Calculated properties

HSE run on YScS3 [Pnma] finished: magnetization M = 0.00 μB/atom
r2SCANh run on Cs2PbPdCl6 [Fm-3m] finished: magnetization M = 0.00 μB/atom
r²SCAN run on CsNaNiP2 [Cmcm] finished: magnetization M = 0.00 μB/atom
r²SCAN run on Ni2CoGa [Fm-3m] finished: magnetization M = 0.00 μB/atom
r²SCAN run on Na7Cu4As4 [Pm] finished: magnetization M = 0.00 μB/atom
r²SCAN run on LiReSn4 [I4/mcm] finished: magnetization M = 0.00 μB/atom
r²SCAN run on CaGd2B6C3 [R-3m] finished: magnetization M = 0.00 μB/atom
r²SCAN run on CuMn2NTe [P4/mmm] finished: magnetization M = 0.00 μB/atom
r²SCAN run on Th(CN2)2 [P4/mcc] finished: magnetization M = 0.00 μB/atom
r²SCAN run on SmMg16Al12 [I-43m] (remark: 4f moments left out) finished: magnetization M = 0.00 μB/atom
r²SCAN run on Ta6Ni7Ir2Pt5 [C2/m] finished: magnetization M = 0.00 μB/atom
r2SCAN+rVV10 run on BaSnGe3O9 [P-6c2] finished: magnetization M = 0.00 μB/atom
r²SCAN run on Cs2ZrWN4 [I-4] finished: magnetization M = 0.00 μB/atom
r²SCAN run on RbPdAuCl4 [P2/c] finished: magnetization M = 0.00 μB/atom
optB86b-vdW run on Na2PdS2 [Cmc21] finished: magnetization M = 0.00 μB/atom
r2SCAN+rVV10 run on FeRuF6 [R-3] finished: magnetization M = 0.00 μB/atom
r²SCAN run on Na2FeInO4 [P2/m] finished: magnetization M = 0.00 μB/atom
GGA-PBE run on Li2Mn3V2Cl12 [C2/m] finished: magnetization M = 0.47 μB/atom
r²SCAN run on CsCoS2 [Cmcm] finished: magnetization M = 0.00 μB/atom
r²SCAN run on SrAg3(PO4)2 [C2/m] finished: magnetization M = 0.00 μB/atom
HSEsol run on SrZnHf2O6 [R3] finished: magnetization M = 0.00 μB/atom
HSE06+D3 run on (PCl3)(BrCl) [P1] finished: magnetization M = 0.00 μB/atom
r²SCAN run on YFeN2 [P4/nmm] finished: magnetization M = 0.00 μB/atom
r2SCAN+rVV10 run on RbY2CuS6 [C2/m] finished: magnetization M = 0.00 μB/atom
r²SCAN run on Ba2TaO3(BO3) [P-1] finished: magnetization M = 0.00 μB/atom
HSE run on Cs2RbTaS4 [Pnma] finished: magnetization M = 0.00 μB/atom
r²SCAN run on Cs2TlLuF6 [P21/c] finished: magnetization M = 0.00 μB/atom
r²SCAN run on Na2Ta4W5H11 [I-4m2] finished: magnetization M = 0.00 μB/atom
r²SCAN run on TaIrB4 [Pmma] finished: magnetization M = 0.00 μB/atom
r2SCAN+U run on CaYMn2O6 [Pmc21] finished: magnetization M = 0.70 μB/atom
r2SCAN+rVV10 run on SrLu2Se4 [Pnma] finished: magnetization M = 0.00 μB/atom
r²SCAN run on LiSc2Cl6 [P42/mnm] (remark: the magnetic order is undecided) finished: magnetization M = 0.11 μB/atom